Simulation summary

Stillinger-Weber (force field) gives Hg5S2Se2Te (R3m) a lowest optical phonon frequency at Γ (imaginary shown as negative) of 25.56 1/cm.
MS2 predicts that Ti2TaB6 (P6/mmm) has a density of states within about 0.2 eV of the Fermi energy of 0.219 states/eV per atom.
rVV10 predicts that CO2 (Pa-3) (at 2 GPa) has a lowest optical phonon frequency at Γ (imaginary shown as negative) of 92.66 1/cm.
PBEsol+DMFT predicts that Ti6SeO5 (P-62m) (biaxially strained by -2% in the (10-10) plane) has a highest long-lived on-site d-electron moment in the paramagnetic (PM) phase of 0.043 μB and a largest instantaneous d-electron local moment of 1.486 μB.